Computed values

formula	system	theory	interatomic distance d_C–Al from the defect C, averaged over 2 adjacent Al atoms [Å]
corundum (Al$_{2}$O$_{3}$)	C$_{\mathrm{O}}$ center, defect charge 0, C2 point symmetry	RPBE at r²SCAN's lattice	1.924